First-principles data

the reaction Mo(cyclo[C(CH2CH2)CHCHCHCH])* → Mo* + cyclo[C(CH2CH2)CHCHCHCH]* on Mo(110); RPBE//rev-vdW-DF2 (remark: an adsorbate's ring lies on the surface, and has nearly left its metal; the barrier may be far too high, as the path may not begin at the reactant's lowest pose); activation barrier from the adsorbed reactant 0.43 eV
reaction Rh(EtCp)(chd)* → Rh(cyclo[CH2CHCHCHCHCH])(EtCp)* + H* on Rh(100), chd: 1,3-cyclohexadiene; rev-vdW-DF2 (remark: this method missed its lab check; a lower path, on which other bonds change too, may exist); activation barrier from the adsorbed reactant 1.02 eV; energy of the transition state relative to the gas-phase reactant -0.84 eV
reaction Ir(Me-amd)(CO)2* → Ir(CO)2* + Me-amd* on Ir(111) precovered with 23.0 B per nm², 1.61 nm² cell, Me-amd: N,N'-dimethylacetamidinate; optB88-vdW//rev-vdW-DF2 (remark: the same calculation in rev-vdW-DF2 missed its lab check on clean surfaces' barriers; the layer has a lower arrangement that the search missed; the barrier may be far too high, as the path may not begin at the reactant's lowest pose; the search may have missed a lower arrangement of the layer; DFT didn't follow the whole path); activation barrier from the adsorbed reactant 1.30 eV; energy of the transition state relative to the gas-phase reactant -1.89 eV